First-principles data

Q: What does rev-vdW-DF2 give for the reaction SiH3Cl* → SiH2Cl* + H* on Si-terminated tetragonal WSi2(112) precovered with 4.8 CH3 per nm² (1.24 nm² cell) (remark: not checked against measurements; the surface itself rearranges; the layer rearranges into a higher form than its reference, and a lower one may exist)?
A: The reaction energy (each species adsorbed separately) is -0.24 eV.

Task: estimate the r2SCAN+rVV10 result for the etch step (*N)(*O)2Si(OH) + H2O(g) → (*O)2Si(OH)2 + *NH (H2O breaking the Si-N back bond, with a neighbouring group of the surface as the proton's relay) on amorphous Si2N2O with 1.7 NH2, 3.4 OH and 3.4 NH per nm² (at the Si that starts bonded to O at 1.62, O at 1.63, O at 1.63 and N at 1.71 Å, whose 1.71 Å bond breaks, 1.18 nm² cell) (remark: not checked against measurements; one patch of a glass that a learned potential made; one site of one small amorphous model; the surface is metastable, as it has a lower form).
Answer: adsorption energy before reaction (negative if bound) -1.01 eV

Q: What does r2SCAN give for a Ga atom (neighbours O at 1.82, 1.83, 1.88 and 1.96 Å; nearest metal Zn at 2.86 Å; 4.6 Å from the defect) at an O vacancy (charge +1; the missing O was bonded to 3 Ga; nearest metals Ga at 1.5 Å, Ga at 1.7 Å, Ga at 3.0 Å, Ga at 3.2 Å and Ga at 3.6 Å) in amorphous Ga-Zn oxide (Ga:Zn = 5:1) (remark: a learned potential made the glass; this form is never the stable one in HSE06)?
A: The net s spin on the atom (in its PAW sphere) is 0.002 electrons, the net p spin on the atom (in its PAW sphere) is 0.003 electrons and the net d spin on the atom (in its PAW sphere) is 0.002 electrons.

Task: estimate the HSE06-D3(BJ)//r2SCAN+rVV10 with a CCSD(T) cluster correction result for the reaction O-H* + GeCl4 + MeNH2 → O-GeCl3* + MeNH2·HCl (first ligand exchange) on (101) face of α-cristobalite (SiO₂) bearing 4.9 single silanols (≡Si–OH) per square nanometre (A_cell = 1.63 nm²) (remark: not checked against measurements).
Answer: co-adsorption energy of both molecules before reaction (negative if bound) -1.41 eV, reaction energy (from the separated reactants to the separated products) -0.47 eV, reaction energy (from the separated reactants to the adsorbed products, before desorption) -1.91 eV and desorption energy of the gaseous product 1.44 eV

Task: estimate the PBEsol on r2SCAN+rVV10 geometries result for an unsupported (101) nanosheet comprising 6 cationic layers of t-HfO₂ (P42/nmc) (indexed on a 3.6 × 3.6 × 5.2 Å cell, with 2 H2O taken up on each face, doped with 2 N for O and 1 O vacancy per 45 Å² cell, dopants in the second cation layer at the face with the lower vacuum level before doping) (remark: not checked against measurements; includes the doped film's leaving its phase).
Answer: solution energy (taking up NH3 and giving off H2O) 2.319 eV per N

Q: What does r2SCAN ΔSCF on r2SCAN+rVV10 geometries give for a Cl atom (bonded to Mo; one of 2 alike) of intact adsorbed MoOCl4 on Ir(111), with a quarter layer of O in fcc hollows (2×2) (coverage 0.98 per nm²) (remark: its lab check passed, but had no case like this; at best metastable, as a reacted form is lower)?
A: The core-level Cl 2p3/2 binding energy (from the Fermi level, calibrated to one measured line) is 197.31 eV.

Task: estimate the HISS result for Ga-site Al near the a-Al₂O₃/a-InGaZnO₄ interface (0.3 Å from interface 2 in a-InGaZnO₄, coordinated by 5 O) (remark: one site in one model; a metastable level in HSE06; involves a charge at which the stack's own anions bond to each other; not converged with the cell's size; the same calculation in HSE06 missed its lab check).
Answer: transition level above valence band of amorphous InGaZnO4 (+2/+1) 2.35 eV

Task: estimate the PW6B95-D3(BJ)//ωB97X-D3(BJ) result for the gas-phase silylation Ru(CH2CHCH2)2(cod) + Si2H6 → Ru(CH2CHCH2)(SiH3)(cod) + SiH3CH2CHCH2 (cod: 1,5-cyclooctadiene) (remark: not checked against measurements; part of the path wasn't followed, so the barrier may be higher; a far lower saddle may exist).
Answer: activation enthalpy at 298 K (from separated reactants, singlet path) 108.0 kJ/mol

Q: What does HISS give for O-site N near the a-SiO₂/a-InGaZnO₄ interface (1.1 Å into the a-InGaZnO₄ from interface 2) (remark: one site in one model; the defect moves or rebonds away from this site; includes a wider rearrangement of the stack; an unsure charge correction; the same calculation in HSE06 missed its lab check)?
A: The transition level above valence band of amorphous InGaZnO4 (+5/+4) is 1.75 eV.

Q: What does PBEsol give for a 2-atom Pt cluster on Si(111), with one H on each top Si atom (lowest form found, including any reaction with the surface) (remark: the same calculation in r2SCAN+rVV10 missed its lab check; it reacts with the surface, and a lower structure may well be missing)?
A: The binding energy per atom against isolated adatoms (positive if bound) is 0.12 eV and the energy per atom relative to the bulk metal is 0.77 eV.

Q: What does harmonic transition-state theory on rev-vdW-DF2 give for the surface reaction CH₃CH₂I(ads) → CH₂CH₂I(ads) + H(ads) on Rh(111) precovered with 1.9 ethylcyclopentadienyl groups per nm² (slab cell with a surface area of 1.57 nm²) (remark: this method missed its lab check on clean surfaces' barriers; the barrier may be too high, as the path starts above the reactants' lowest state; only an estimate, as no saddle converged; may be too fast, as any rise to the separated fragments isn't counted; a reactant or product has no intact minimum; further bonds break past the saddle)?
A: The log10 of the forward rate constant in s⁻¹ (200 °C) is 3.4, the log10 of the forward rate constant in s⁻¹ (300 °C) is 5.0 and the log10 of the forward rate constant in s⁻¹ (400 °C) is 6.1.

Task: estimate the transition-state theory on RPBE with r2SCAN+rVV10's prefactor result for a single Co adatom on one pseudomorphic layer of Cu grown on Pt(111) (remark: not checked against measurements; it's partly embedded in the top layer; the added element's arrangement is assumed; the prefactor is assumed, and may be tenfold off; only a scale, as the barrier is under 3 kT).
Answer: rate per path of exchange with a surface atom (400 °C) 2.3e+11 s⁻¹

Task: estimate the r2SCAN+rVV10 result for the etch step (*Ge)(*Si)GeCl2 + H(g) → (*Si)GeHCl2 + *Ge• (H• breaking the Ge-Ge back bond; once the site has reacted with 1 Cl2) on (2×1) Si₀.₅Ge₀.₅(100) with one chlorine atom chemisorbed on each atom of the surface dimers (at a site with one Ge that starts bonded to Cl at 2.18, Cl at 2.27, Si at 2.44 and Ge at 2.52 Å, whose 2.52 Å bond breaks, 1.22 nm² cell) (remark: not checked against measurements; includes the strain of a crowded layer; one random arrangement of the alloy).
Answer: adsorption energy before reaction (negative if bound) -0.06 eV and reaction energy (from the separated reactants to the product, at the best site found) -1.95 eV

Task: estimate the r2SCAN ΔSCF result for the Si-H pair (Si_Al–Hᵢ) in zinc-blende AlAs (charge 0, atom: Si with 1 H at 1.55 Å and 4 As at 2.39 to 2.84 Å, part of the defect) (remark: such values missed their lab check; one k-point can split like atoms by about 0.3 eV; the frozen core may make Si's shifts 10 to 20% too large; less sure, as charge may have moved towards the hole).
Answer: core-level Si 2p binding-energy shift (relative to Si on Al's site at charge +1) -0.76 eV and final-state (screening) part of the Si 2p shift (relative to Si on Al's site at charge +1) 0.07 eV

Q: What does r2SCAN give for an O atom (bonded to 2 Ga and 1 Zn; to 1 Ga and 2 Zn without the defect; 2.37 Å from the defect) at an O vacancy (charge +2; the missing O was bonded to 1 Ga and 3 Zn; nearest metals Zn at 1.7 Å, Ga at 2.3 Å, Ga at 2.6 Å, Zn at 2.8 Å and Zn at 2.8 Å) in amorphous In-Ga-Zn oxide (In:Ga:Zn = 1:3:6) (remark: not checked against measurements; a learned potential made the glass; includes a lasting rearrangement of the glass; without the cell's charged background, about 0.2 eV higher per unit of positive charge; with the core hole its sign may differ)?
A: The initial-state O 1s binding-energy shift (relative to its element's mean in the defect-free film) is -0.46 eV and the initial-state O 1s binding-energy shift (relative to the same atom without the defect) is -0.03 eV.

Task: estimate the HSE06 result for Sb incorporated on the Ga sublattice (Sb_Ga) in zinc-blende GaP [F-43m] (spin state with total moment 0 μB for defect charge 0 and 1 μB for defect charge -1) (remark: such energies were too low in their lab check).
Answer: vertical photoionization energy (electron release from charge -1) 0.38 eV and vertical emission energy if radiative (hole capture at charge -1) 1.87 eV

Task: estimate the TASK result for the oxygen vacancy with an added sulfur atom near the interface of orthorhombic Hf₀.₅Zr₀.₅O₂(100) deposited on amorphous SiO₂ (at a depth of 0.7 Å in orthorhombic Hf₀.₅Zr₀.₅O₂, measured from interface 1) (remark: one site in one model; shallow levels aren't counted; the defect moves or rebonds away from this site; includes a wider rearrangement of the stack; a more oxidized form may be more stable).
Answer: stable charge with the Fermi level at the VBM of orthorhombic Hf0.5Zr0.5O2 6 e and stable charge with the Fermi level at the CBM of orthorhombic Hf0.5Zr0.5O2 0.00 e

Task: estimate the RPBE on rescaled r2SCAN geometries result for (211) cleavage of AlCo [Pm-3m] (cleaved between atomic layers 1.15 Å apart, each surface terminated by both Co and Al) (remark: not checked against measurements).
Answer: relaxed work of separation (both faces together, in the 1×1 cell) 4.65 J/m²

Q: What does optB88-vdW//rev-vdW-DF2 give for SiH3SiHSiH3 adsorbed on Ru/Si-terminated CsCl-type RuSi(110) precovered with 2.1 tmm per nm² (0.97 nm² cell, tmm: trimethylenemethane) (remark: the same calculation in rev-vdW-DF2 missed its lab check on clean surfaces; the surface itself rearranges; a bond is so stretched that an adsorbate may be little more than its pieces; the layer rearranges into a higher form than its reference, and a lower one may exist)?
A: The formation energy (against SiH4(g) and H2(g)) is -2.35 eV.

Task: estimate the r2SCAN ΔSCF on r2SCAN+rVV10 geometries result for a C atom (in C6H14N; bonded to H, N and 2 C; one of 2 alike) of the adsorbed product of the step SiH3* → SiH2* + H* (earlier: SiH3(NiPr2) dissociates at its bond to NiPr2) on clean (100)-oriented TiN surface (θ = 0.86 nm⁻²) (remark: not checked against measurements; the product may have lower forms).
Answer: initial-state part of the C 1s shift (relative to C bonded to H, N and 2 C in gaseous SiH3(NiPr2), after adding the adsorbate-free surface's work function) -0.57 eV

Task: estimate the r2SCAN result for an O atom (bonded to 4 Zn; 3.38 Å from the defect) at an O vacancy holding one H (charge +1; as H on metal; the missing O was bonded to 5 Zn; nearest metals Zn at 2.1 Å, Zn at 2.1 Å, Zn at 2.4 Å, Zn at 2.4 Å and Zn at 2.8 Å) in amorphous Ga-Zn-O with Ga:Zn = 1:5 (remark: such values missed their lab check; a learned potential made the glass).
Answer: quadrupole coupling C_Q of ¹⁷O 2.00 MHz and field-gradient asymmetry η 0.77

Q: What does r2SCAN-D4//ωB97X-D3(BJ) give for the gas-phase conversion of PtF₆ to Pt(CH₃O)F₅ via protonolysis by CH₃OH with release of HF (remark: the same calculation in ωB97M-V missed its lab check on transition metals' reaction enthalpies; a species has a lower, rearranged form; strong spin-orbit coupling is left out)?
A: The reaction enthalpy at 298 K is -124.3 kJ/mol.

Q: What does rev-vdW-DF2 give for the reaction CuH* + H* → Cu* + H2* on Al/Cu-terminated θ-CuAl2(101) (remark: this method puts whole depositions too far uphill)?
A: The reaction energy (each species adsorbed separately) is 0.31 eV.

Task: estimate the binary-encounter-Bethe (BEB) theory on G0W0 levels//ωB97X-D3(BJ) result for gaseous SiH3I (name: iodosilane) (remark: not checked against measurements).
Answer: total electron-impact ionization cross section at 100 eV 9.09 Å², total electron-impact ionization cross section at 200 eV 6.57 Å², total electron-impact ionization cross section at 500 eV 3.58 Å² and total electron-impact ionization cross section at 1000 eV 2.11 Å²